Computed values

| formula | symmetry | system | functional | remark | result |
|---|---|---|---|---|---|
| MgCd3Se2Te2 | Cmm2, No. 35 | - | PBEsol+U | - | mean electron mass 0.08 m_e |
| ordered ScP0.5As0.5 | P63/mmc, No. 194 | - | TM | - | density of states within about 0.2 eV of the Fermi level 0.161 states/eV per atom |
| Co2AgCu2 | R-3m | - | EAM (force field) | - | volume 12.8 Å³/atom |
| Cu2TiCl6 | R3, No. 146 | - | rev-vdW-DF2 | doubtful | mean electron mass 3.46 m_e |
| Sc4RhCo3 | P4/mmm, No. 123 | - | HSE06 hybrid DFT | doubtful: it includes the strain energy of another functional's geometry | energy of formation -0.47 eV/atom |
| Mg2MoO4 | C2/c, No. 15 | - | r2SCAN meta-GGA | - | net moment 0.29 μB/atom |
| Ga2Al2PAs3 | P3m1, No. 156 | under uniaxial strain of +1% in the [0001] direction | r2SCAN meta-GGA | - | volume 22.4 Å³/atom |
| Ti3Mo5 | P4/mmm, No. 123 | - | r2SCAN meta-GGA | - | bulk modulus 195 GPa |